First-principles data

NiSi (MnP-type), (110) twin boundary, Ti on Ni site (1 solute atom per 0.68 nm²) was studied in PBEsol (remark: not checked against measurements), where its energy of the solute at its most stable segregation site minus that on a substitutional site in bulk NiSi equals -0.69 eV.